Relaxed structures from a DFT study of interstitial B at the 90° Shockley partial in Ge (Fd-3m)

They can include metastable forms and reference structures, such as a clean host or a free molecule. Learned potentials proposed many of the starting structures, and made any amorphous part.

The defect in the dipole's cell (BGe576, charge -2), relaxed in r2SCAN:
577
Lattice="19.6782 -19.7375 0.0104 21.9969 19.7375 -0.0297 0 0 16.0607" pbc="T T T"
Ge 20.506 -16.858 0.021
Ge 22.787 -16.013 0.016
Ge 15.71 -13.604 0.015
Ge 22.699 -13.553 0.01
Ge 18.032 -12.759 0.015
Ge 24.978 -12.677 0.003
Ge 11 -10.323 0.019
Ge 18.013 -10.29 0.011
Ge 24.962 -10.231 -0.003
Ge 20.337 -9.459 0.006
Ge 20.376 -6.996 0.005
Ge 15.729 -6.171 0.001
Ge 22.701 -6.164 -0.002
Ge 8.618 -6.147 0.007
Ge 36.382 -3.851 -0.001
Ge 15.836 -3.699 0
Ge 22.814 -3.704 0
Ge 3.842 -2.876 0.02
Ge 18.209 -2.887 -0.001
Ge 18.521 -0.433 0.002
Ge 25.406 -0.416 -0.005
Ge 1.166 0.417 0.048
Ge 28.122 2.847 0.003
Ge 35.479 2.75 -0.008
Ge 7.672 2.922 -0.008
Ge 21.143 2.865 -0.005
Ge 14.353 3.018 0.009
Ge 30.535 3.579 0.026
Ge 23.486 3.703 -0.001
Ge 37.787 3.665 -0.009
Ge 16.656 3.762 -0.006
Ge 30.617 6.077 0.02
Ge 16.719 6.198 -0.009
Ge 23.604 6.164 -0.006
Ge 32.971 6.901 0.002
Ge 19.026 7 -0.011
Ge 25.943 6.979 0.001
Ge 19.053 9.445 -0.011
Ge 25.981 9.447 -0.006
Ge 14.46 10.269 0.002
Ge 21.356 10.277 -0.013
Ge 28.314 10.262 0.003
Ge 14.441 12.705 0.015
Ge 21.327 12.732 -0.014
Ge 28.294 12.74 -0.011
Ge 16.749 13.468 -0.006
Ge 23.63 13.563 -0.014
Ge 23.539 16.022 -0.014
Ge 18.932 16.823 -0.015
Ge 3.522 -0.411 0.093
Ge 7.954 0.453 0.069
Ge 13.921 0.64 0.269
Ge 32.812 -0.364 1.164
Ge 11.602 0.651 1.301
Ge 11.037 3.005 1.835
Ge 12.2 -6.092 1.944
Ge 12.24 -3.585 1.869
Ge 8.72 7.088 1.927
Ge 17.033 -16.867 2.022
Ge 19.33 -16.022 2.026
Ge 19.228 -13.564 2.02
Ge 26.129 -13.513 1.995
Ge 14.5 -12.813 2.026
Ge 21.532 -12.733 2.015
Ge 14.499 -10.315 2.013
Ge 21.504 -10.276 2.009
Ge 28.388 -10.223 1.968
Ge 16.838 -9.474 2.022
Ge 30.702 -9.46 1.981
Ge 9.836 -9.446 2.026
Ge 23.808 -9.435 2.007
Ge 16.876 -6.993 2.021
Ge 23.843 -6.984 2.003
Ge 30.702 -7.034 1.978
Ge 9.847 -6.936 2.01
Ge 19.221 -6.176 2.016
Ge 26.155 -6.161 1.988
Ge 32.963 -6.153 2.015
Ge 5.044 -3.685 2.031
Ge 19.331 -3.709 2.018
Ge 26.262 -3.71 1.984
Ge 32.955 -3.679 2.004
Ge 35.285 -3.033 2.021
Ge 21.678 -2.878 2.007
Ge 28.586 -2.914 1.996
Ge 7.365 -2.825 2.042
Ge 14.681 -2.822 1.987
Ge 35.085 -0.599 1.975
Ge 28.766 -0.457 1.974
Ge 21.922 -0.42 2.016
Ge 17.488 0.417 2.032
Ge 24.267 0.421 1.991
Ge 39.393 0.411 1.994
Ge 4.268 2.892 2.017
Ge 17.714 2.874 2.004
Ge 24.619 2.87 2.01
Ge 34.178 3.495 2.011
Ge 20.033 3.7 2.005
Ge 27 3.677 2.026
Ge 6.512 3.779 1.978
Ge 13.267 3.9 1.989
Ge 34.155 6.026 2.002
Ge 27.105 6.148 2.013
Ge 20.144 6.157 1.998
Ge 13.296 6.307 1.996
Ge 29.47 6.93 2.037
Ge 15.607 7.035 1.998
Ge 22.461 6.994 2
Ge 29.501 9.43 2.011
Ge 15.614 9.463 1.999
Ge 22.502 9.454 1.998
Ge 17.916 10.258 2.003
Ge 24.821 10.284 1.999
Ge 17.891 12.694 2.008
Ge 24.803 12.75 1.997
Ge 20.169 13.55 1.997
Ge 27.123 13.584 1.998
Ge 20.08 16.002 1.995
Ge 22.354 16.847 1.994
Ge 22.041 19.31 2.005
Ge 15.176 -0.389 2.077
Ge 4.688 0.442 2.097
Ge 31.692 2.774 2.083
Ge 7.098 -0.352 2.198
Ge 31.018 0.381 2.537
Ge 11.746 -0.359 3.604
Ge 11.137 -2.768 3.907
Ge 9.884 3.865 3.857
Ge 9.872 6.29 3.912
Ge 20.506 -16.852 4.037
Ge 22.787 -16.009 4.033
Ge 15.736 -13.581 4.031
Ge 22.688 -13.558 4.024
Ge 18.053 -12.748 4.03
Ge 24.976 -12.722 4.014
Ge 11.007 -10.313 4.027
Ge 18.026 -10.283 4.024
Ge 24.942 -10.278 4.01
Ge 20.347 -9.459 4.02
Ge 27.236 -9.453 3.987
Ge 13.336 -9.441 4.014
Ge 20.383 -6.998 4.016
Ge 27.243 -7.025 3.997
Ge 13.355 -6.935 3.985
Ge 29.554 -6.287 3.989
Ge 22.704 -6.164 4.011
Ge 8.687 -6.059 4.029
Ge 15.716 -6.139 4.028
Ge 29.587 -3.881 3.999
Ge 36.378 -3.794 4.049
Ge 15.792 -3.656 4.033
Ge 22.816 -3.708 4.005
Ge 8.68 -3.537 4.019
Ge 3.814 -2.88 4.03
Ge 18.185 -2.872 4.03
Ge 25.141 -2.881 3.994
Ge 3.484 -0.417 4.041
Ge 25.346 -0.424 3.998
Ge 38.32 -0.431 4.01
Ge 1.153 0.424 4.029
Ge 20.835 0.414 4.05
Ge 27.669 0.374 3.978
Ge 35.981 0.398 4
Ge 28.153 2.812 4.036
Ge 35.516 2.838 4.01
Ge 14.29 2.909 3.973
Ge 21.144 2.867 4.015
Ge 7.62 3.022 4.014
Ge 16.602 3.706 4.006
Ge 23.485 3.707 4.013
Ge 37.831 3.693 4.004
Ge 16.699 6.158 4
Ge 23.608 6.172 4.007
Ge 32.997 6.915 4.017
Ge 19.009 6.973 4.006
Ge 25.947 6.998 4.01
Ge 12.16 7.086 3.999
Ge 19.046 9.421 4.004
Ge 12.156 9.507 3.999
Ge 25.997 9.472 4.004
Ge 14.462 10.286 3.99
Ge 21.345 10.268 4.005
Ge 28.336 10.304 4.006
Ge 14.443 12.723 3.99
Ge 21.32 12.725 4.004
Ge 28.341 12.797 4
Ge 16.742 13.508 4.016
Ge 23.619 13.558 4.003
Ge 23.521 16.016 4.002
Ge 18.939 16.841 4.009
Ge 31.813 -2.966 4.109
Ge 18.477 -0.416 4.09
Ge 14.037 0.446 4.058
Ge 30.602 3.58 4.137
Ge 30.637 6.085 4.067
Ge 8.059 0.634 4.3
Ge 31.199 -0.65 4.769
Ge 10.366 0.645 5.338
Ge 28.899 -0.637 5.814
Ge 10.921 2.989 5.863
Ge 8.729 7.054 5.949
Ge 19.224 -13.569 6.044
Ge 26.119 -13.506 6.037
Ge 14.557 -12.749 6.041
Ge 21.528 -12.742 6.037
Ge 14.53 -10.271 6.021
Ge 21.494 -10.286 6.032
Ge 28.386 -10.25 5.991
Ge 9.839 -9.45 6.037
Ge 16.862 -9.452 6.031
Ge 23.797 -9.455 6.019
Ge 30.687 -9.451 6.018
Ge 16.895 -6.983 6.025
Ge 23.821 -7.008 6.021
Ge 30.688 -7.031 6.02
Ge 9.849 -6.943 6.032
Ge 32.993 -6.266 6.028
Ge 19.238 -6.171 6.025
Ge 26.126 -6.2 6.008
Ge 12.197 -6.098 6.011
Ge 26.187 -3.764 6.012
Ge 5.028 -3.703 6.025
Ge 19.351 -3.709 6.023
Ge 12.226 -3.594 5.981
Ge 28.49 -3.024 5.992
Ge 21.7 -2.877 6.02
Ge 35.199 -2.933 6.016
Ge 7.329 -2.821 6.017
Ge 34.973 -0.459 6.004
Ge 21.974 -0.423 6.033
Ge 24.302 0.424 6.02
Ge 39.415 0.416 6.029
Ge 4.263 2.9 6.034
Ge 17.694 2.866 6.021
Ge 24.622 2.876 6.016
Ge 20.023 3.691 6.019
Ge 26.993 3.69 6.016
Ge 34.324 3.668 6.046
Ge 6.513 3.796 6.042
Ge 13.23 3.751 5.989
Ge 20.139 6.15 6.014
Ge 34.232 6.141 6.025
Ge 13.264 6.199 5.992
Ge 27.101 6.161 6.015
Ge 15.572 6.996 5.997
Ge 22.457 6.987 6.014
Ge 29.453 6.976 6.035
Ge 15.594 9.438 5.993
Ge 22.5 9.448 6.011
Ge 29.494 9.46 6.017
Ge 17.902 10.239 6.007
Ge 24.819 10.277 6.011
Ge 17.886 12.679 6.01
Ge 24.796 12.741 6.008
Ge 20.164 13.551 6.009
Ge 27.113 13.57 6.006
Ge 20.086 16.007 6.017
Ge 22.362 16.851 6.017
Ge 22.083 19.321 6.028
Ge 17.024 -16.866 6.059
Ge 19.324 -16.029 6.051
Ge 32.973 -3.848 6.054
Ge 14.637 -2.821 6.068
Ge 6.809 -0.382 6.127
Ge 4.504 0.433 6.078
Ge 17.312 0.423 6.102
Ge 31.998 2.807 6.113
Ge 14.889 -0.351 6.202
Ge 32.691 0.403 6.316
Ge 10.23 -0.389 7.613
Ge 10.858 -2.802 7.913
Ge 27.901 0.358 7.896
Ge 9.885 3.847 7.905
Ge 22.69 -13.561 8.047
Ge 24.969 -12.691 8.038
Ge 11.009 -10.304 8.049
Ge 18.021 -10.28 8.046
Ge 24.947 -10.248 8.031
Ge 13.346 -9.464 8.032
Ge 20.343 -9.455 8.041
Ge 27.249 -9.427 8.001
Ge 13.381 -6.974 8.004
Ge 20.38 -6.991 8.039
Ge 27.275 -6.988 8.014
Ge 15.736 -6.164 8.036
Ge 22.704 -6.162 8.033
Ge 29.584 -6.192 8.028
Ge 8.619 -6.146 8.038
Ge 36.35 -3.798 8.001
Ge 8.537 -3.667 8.026
Ge 15.841 -3.693 8.034
Ge 22.815 -3.701 8.035
Ge 29.631 -3.75 8.025
Ge 18.216 -2.883 8.034
Ge 25.146 -2.871 8.023
Ge 18.53 -0.43 8.042
Ge 25.494 -0.422 7.968
Ge 38.34 -0.441 8.042
Ge 20.868 0.411 8.033
Ge 36.018 0.356 8.048
Ge 28.191 2.825 7.981
Ge 7.669 2.921 8.023
Ge 21.145 2.865 8.026
Ge 14.35 3.019 8.038
Ge 30.601 3.613 8.027
Ge 23.486 3.702 8.024
Ge 16.651 3.766 8.02
Ge 30.637 6.106 8.017
Ge 16.715 6.202 8.011
Ge 23.603 6.164 8.021
Ge 9.862 6.27 7.958
Ge 32.995 6.928 8.029
Ge 12.159 7.048 7.997
Ge 19.023 6.998 8.018
Ge 25.941 6.983 8.022
Ge 19.053 9.442 8.016
Ge 12.157 9.471 8.002
Ge 25.98 9.451 8.02
Ge 14.47 10.234 8.008
Ge 21.353 10.28 8.016
Ge 28.312 10.272 8.027
Ge 14.457 12.655 8.014
Ge 21.326 12.736 8.018
Ge 28.293 12.747 8.018
Ge 16.735 13.502 8.001
Ge 23.628 13.567 8.018
Ge 23.542 16.025 8.022
Ge 18.919 16.831 8.017
Ge 20.497 -16.86 8.067
Ge 22.779 -16.019 8.055
Ge 15.728 -13.584 8.059
Ge 18.046 -12.748 8.056
Ge 31.948 -3.01 8.095
Ge 3.844 -2.875 8.053
Ge 3.512 -0.412 8.131
Ge 1.149 0.415 8.107
Ge 7.953 0.453 8.1
Ge 35.515 2.801 8.062
Ge 37.82 3.686 8.053
Ge 13.918 0.64 8.301
Ge 32.482 -0.648 8.503
Ge 11.6 0.65 9.333
Ge 34.684 -0.667 9.847
Ge 12.24 -3.584 9.902
Ge 11.036 3.003 9.866
Ge 26.122 -13.522 10.029
Ge 14.498 -10.321 10.049
Ge 21.501 -10.281 10.046
Ge 28.375 -10.242 10.006
Ge 30.683 -9.482 10.023
Ge 23.805 -9.436 10.042
Ge 30.683 -7.062 10.029
Ge 23.843 -6.984 10.039
Ge 9.848 -6.936 10.042
Ge 32.993 -6.347 10.048
Ge 26.154 -6.156 10.025
Ge 12.2 -6.09 9.977
Ge 26.26 -3.703 10.028
Ge 35.224 -3.048 10.02
Ge 21.69 -2.875 10.044
Ge 28.576 -2.898 10.043
Ge 14.681 -2.82 10.019
Ge 21.986 -0.421 10.039
Ge 28.81 -0.444 10.004
Ge 24.365 0.41 10.005
Ge 17.712 2.882 10.034
Ge 24.642 2.866 10.018
Ge 34.14 3.497 10.048
Ge 20.034 3.701 10.035
Ge 27.023 3.664 10.006
Ge 6.508 3.772 10.012
Ge 13.265 3.899 10.019
Ge 34.146 6.022 10.033
Ge 27.114 6.141 10.016
Ge 20.143 6.157 10.027
Ge 13.295 6.305 10.027
Ge 29.471 6.944 10.039
Ge 15.608 7.025 10.024
Ge 22.461 6.993 10.028
Ge 8.712 7.074 9.962
Ge 15.619 9.447 10.02
Ge 29.499 9.438 10.028
Ge 22.501 9.454 10.026
Ge 17.912 10.264 10.02
Ge 24.822 10.282 10.027
Ge 17.882 12.703 10.016
Ge 24.802 12.747 10.027
Ge 20.163 13.553 10.023
Ge 27.122 13.581 10.03
Ge 20.075 16.003 10.024
Ge 22.348 16.846 10.024
Ge 17.015 -16.897 10.088
Ge 19.311 -16.035 10.076
Ge 19.219 -13.576 10.063
Ge 14.489 -12.822 10.065
Ge 21.524 -12.739 10.053
Ge 16.836 -9.477 10.057
Ge 9.838 -9.446 10.059
Ge 16.879 -6.994 10.055
Ge 19.225 -6.175 10.051
Ge 32.991 -3.954 10.075
Ge 5.044 -3.688 10.064
Ge 19.339 -3.706 10.053
Ge 7.365 -2.827 10.073
Ge 15.177 -0.387 10.108
Ge 4.686 0.437 10.131
Ge 17.488 0.423 10.065
Ge 39.327 0.375 10.107
Ge 31.669 2.77 10.075
Ge 4.266 2.886 10.052
Ge 21.999 19.304 10.059
Ge 7.097 -0.354 10.229
Ge 31.1 0.358 10.159
Ge 11.746 -0.36 11.635
Ge 11.135 -2.768 11.938
Ge 9.885 3.859 11.888
Ge 9.871 6.282 11.944
Ge 24.98 -12.712 12.046
Ge 24.954 -10.262 12.043
Ge 13.328 -9.451 12.046
Ge 27.248 -9.426 12.021
Ge 27.276 -6.986 12.031
Ge 13.352 -6.942 12.018
Ge 22.706 -6.162 12.046
Ge 29.581 -6.196 12.03
Ge 29.674 -3.758 12.039
Ge 36.401 -3.805 12.024
Ge 22.827 -3.702 12.045
Ge 25.157 -2.864 12.038
Ge 31.958 -2.937 12.034
Ge 32.387 -0.508 11.996
Ge 25.434 -0.41 12.044
Ge 27.778 0.41 12.043
Ge 14.291 2.91 12.003
Ge 21.156 2.866 12.038
Ge 28.138 2.855 12.044
Ge 7.622 3.017 12.045
Ge 37.719 3.592 12.049
Ge 16.602 3.712 12.039
Ge 23.501 3.699 12.03
Ge 16.698 6.165 12.036
Ge 23.615 6.165 12.03
Ge 32.978 6.897 12.047
Ge 19.009 6.979 12.033
Ge 25.958 6.984 12.028
Ge 12.158 7.075 12.033
Ge 19.041 9.428 12.029
Ge 12.156 9.494 12.033
Ge 25.999 9.461 12.029
Ge 14.478 10.224 12.035
Ge 21.343 10.268 12.034
Ge 28.338 10.293 12.038
Ge 14.471 12.636 12.04
Ge 21.315 12.723 12.031
Ge 28.341 12.788 12.03
Ge 16.741 13.498 12.028
Ge 23.616 13.553 12.032
Ge 23.515 16.01 12.031
Ge 18.946 16.865 12.029
Ge 20.51 -16.86 12.073
Ge 22.788 -16.009 12.067
Ge 15.684 -13.659 12.068
Ge 22.692 -13.555 12.057
Ge 18.011 -12.789 12.066
Ge 11.002 -10.326 12.062
Ge 18.007 -10.314 12.058
Ge 20.333 -9.473 12.054
Ge 20.382 -7.007 12.051
Ge 8.686 -6.063 12.06
Ge 15.712 -6.143 12.059
Ge 15.792 -3.658 12.064
Ge 8.679 -3.54 12.051
Ge 3.81 -2.886 12.061
Ge 18.186 -2.87 12.059
Ge 3.481 -0.422 12.071
Ge 18.494 -0.415 12.112
Ge 38.08 -0.446 12.07
Ge 35.48 0.191 12.081
Ge 1.151 0.415 12.059
Ge 14.036 0.447 12.087
Ge 20.863 0.412 12.065
Ge 35.365 2.704 12.065
Ge 30.544 3.62 12.104
Ge 30.615 6.102 12.068
Ge 8.061 0.63 12.33
Ge 10.368 0.643 13.37
Ge 10.923 2.986 13.895
Ge 14.495 -10.329 14.049
Ge 28.384 -10.252 14.019
Ge 30.679 -9.456 14.045
Ge 23.808 -9.435 14.049
Ge 30.678 -7.036 14.043
Ge 32.987 -6.326 14.046
Ge 12.193 -6.101 14.04
Ge 26.158 -6.146 14.038
Ge 33.037 -3.93 13.99
Ge 26.264 -3.696 14.044
Ge 12.224 -3.596 14.01
Ge 35.274 -3.066 14.047
Ge 28.58 -2.885 14.032
Ge 7.327 -2.824 14.047
Ge 28.918 -0.447 14.036
Ge 24.314 0.423 14.044
Ge 39.385 0.377 13.995
Ge 17.699 2.869 14.049
Ge 24.618 2.876 14.049
Ge 13.232 3.747 14.02
Ge 20.03 3.693 14.043
Ge 13.267 6.193 14.025
Ge 20.141 6.153 14.041
Ge 27.097 6.161 14.049
Ge 15.574 6.993 14.046
Ge 22.464 6.983 14.04
Ge 8.727 7.053 13.978
Ge 22.501 9.444 14.038
Ge 17.903 10.24 14.038
Ge 24.822 10.267 14.039
Ge 17.883 12.68 14.034
Ge 24.796 12.733 14.036
Ge 20.163 13.546 14.04
Ge 27.113 13.563 14.036
Ge 20.077 15.998 14.033
Ge 22.354 16.846 14.043
Ge 22.067 19.313 14.046
Ge 17.006 -16.903 14.074
Ge 19.306 -16.042 14.074
Ge 19.218 -13.58 14.071
Ge 26.121 -13.507 14.066
Ge 14.482 -12.83 14.067
Ge 21.524 -12.74 14.066
Ge 21.501 -10.28 14.061
Ge 9.834 -9.459 14.069
Ge 16.833 -9.487 14.06
Ge 16.88 -7.007 14.053
Ge 23.847 -6.981 14.052
Ge 9.846 -6.95 14.063
Ge 19.225 -6.183 14.054
Ge 5.026 -3.709 14.055
Ge 19.345 -3.718 14.051
Ge 21.694 -2.88 14.05
Ge 14.634 -2.822 14.096
Ge 21.982 -0.426 14.057
Ge 31.314 0.187 14.05
Ge 4.51 0.431 14.102
Ge 17.316 0.424 14.122
Ge 31.692 2.666 14.095
Ge 4.27 2.898 14.061
Ge 34.126 3.491 14.075
Ge 26.984 3.695 14.05
Ge 6.517 3.796 14.071
Ge 34.139 6.015 14.061
Ge 29.455 6.956 14.071
Ge 15.597 9.433 14.055
Ge 29.492 9.444 14.053
Ge 6.813 -0.385 14.155
Ge 14.891 -0.351 14.227
Ge 34.583 -0.737 14.278
B 32.661 -0.76 15.281
Ge 10.23 -0.39 15.645
Ge 10.857 -2.804 15.943
Ge 32.036 -2.794 15.911
Ge 9.888 3.849 15.935
Ge 27.265 -9.398 16.026
Ge 13.376 -6.984 16.03
Ge 27.306 -6.949 16.038
Ge 29.619 -6.128 16.045
Ge 29.724 -3.665 16.032
Ge 25.144 -2.869 16.049
Ge 38.351 -0.449 16.026
Ge 36.02 0.315 15.979
Ge 20.854 0.413 16.049
Ge 27.755 0.403 16.004
Ge 9.864 6.273 15.987
Ge 12.163 7.049 16.025
Ge 12.161 9.472 16.026
Ge 13.336 -9.478 16.057
Ge 8.536 -3.669 16.056
